{"compound": "RhPd4", "space_group": "R-3m", "system": "neutral interstitial N atom (N_i), Pd-rich environment, 35 atoms per supercell", "method": "r²SCAN", "formation energy [eV]": 1.06}